First-principles data

Calculations on vacancy-trapped nitrogen in zirconium (Zr) in P63/mmc (vacancies in thermal equilibrium, N2 partial pressure of 1 bar, neglecting compound formation) with r2SCAN+rVV10 on rescaled r2SCAN geometries (remark: not checked against measurements; a site further from the vacancy may bind it more; beyond the dilute limit, so only a formal value) yield a log10 of the equilibrium concentration of dissolved N in atoms per host atom at 100 °C of 14.7, a log10 of the equilibrium concentration of dissolved N in atoms per host atom at 400 °C of 6.6 and a log10 of the equilibrium concentration of dissolved N in atoms per host atom at 800 °C of 2.9.

With RPBE on rescaled r2SCAN geometries, we obtain for a nitrogen interstitial in platinum (Pt) in Fm-3m (1 bar N2 atmosphere, in the absence of compound formation) (remark: the same calculation in r2SCAN missed its lab check on heats of solution; run without spin, though r2SCAN would give the crystal moments) a log10 of the equilibrium concentration of dissolved N in atoms per host atom at 100 °C of -35.6, a log10 of the equilibrium concentration of dissolved N in atoms per host atom at 400 °C of -21.7 and a log10 of the equilibrium concentration of dissolved N in atoms per host atom at 800 °C of -15.2.